{"compound": "CoSi₂", "space_group": "Fm-3m, cubic", "system": "random substitution of silicon by aluminum, Si-site fraction 9%, overall site fraction 5.8/100, no phonons, direction-averaged", "method": "r2SCAN + Kubo-Greenwood on PBEsol geometries", "residual (zero-temperature) resistivity [uOhm cm]": 8.1, "residual resistivity per unit defect concentration [μΩ cm per % of sites]": 1.4}